Calculated properties

compound	symmetry	case	theory	remark	result
Hf3Zr3PdSb2	P-62m	(0001) biaxial strain, ε = +3%	HSE06	-	calculated band gap 0.0 eV
C2N4O4Te3	C2/c	[010] axis strained by +2.4%, remaining dimensions unchanged	HSE06+D3	-	mean distance to the nearest neighbour 1.505 Å; shortest distance from O to its first shell of neighbours 1.224 Å; longest distance from O to its first shell of neighbours 1.242 Å
Ba3GeAlSn2	Imm2	[100] axis strained uniaxially by -1.5%	r²SCAN	-	volume 35 Å³ per atom
Pb4HgO5	I4/m	-	LDA	doubtful	hole mass (harmonic mean over directions) 0.516 m_e
W2FeB2	P4/mbm	-	r2SCAN+SOC	-	net moment 0.4 μB per atom
CaMgAg3AuIn2	R3m	R3m order with 50% unlike pairs	SevenNet-0 (machine-learned potential)	doubtful: the cells may differ in a second way, such as a distortion that only some of them made, so their differences needn't come from the stated change	energy relative to the Cm order -10.72 meV/atom
Ba2ZnGa	Imm2	-	PET-OMat-S (machine-learned potential)	-	energy of formation -0.2 eV per atom
HfPdCo	I4mm	-	PET-OMat-S (machine-learned potential)	-	energy of formation -0.4 eV per atom